First-principles data

1. Al₂Cu (I4/mmm), -2% uniaxial strain along [100]: PET-MAD-S 1.6 (machine-learned potential) strain energy 2.366 meV atom⁻¹, tension-positive uniaxial stress -2.772 GPa
2. bismuth(III) telluride (R3̄m), +1.6% biaxial strain in the (0001) plane: DFT (LDA) strain energy 3.554 meV atom⁻¹, average in-plane stress (tensile positive) 1.055 GPa
3. PbCdTe2 (R-3m), -2.4% uniaxial strain along [0001]: DFT-r2SCAN strain energy 2.554 meV atom⁻¹, tension-positive uniaxial stress -1.064 GPa
4. manganese aluminum oxide spinel, -2.4% biaxial strain in the (001) plane, other dimensions held: rigid-ion Morse (force field) strain energy 14.99 meV atom⁻¹, average in-plane stress (tensile positive) -10.85 GPa
5. Ge₇Si₅ (P3m1), +3% biaxial strain in the (10-10) plane, other dimensions held: DFT-r2SCAN strain energy 23.30 meV atom⁻¹, average in-plane stress (tensile positive) 5.635 GPa
6. Mg2Co3Ni3C2 (P-4m2), +1.5% biaxial strain in the (001) plane: MACE-MPA-0 (machine-learned potential) strain energy 4.852 meV atom⁻¹, average in-plane stress (tensile positive) 4.595 GPa
7. SnSiO₄ (C2), +1.6% uniaxial strain along [010]: DFT (LDA) strain energy 0.355 meV atom⁻¹, tension-positive uniaxial stress 0.438 GPa
8. AlSb (F-43m), +1.6% biaxial strain in the (001) plane: TPSS strain energy 3.684 meV atom⁻¹, average in-plane stress (tensile positive) 1.232 GPa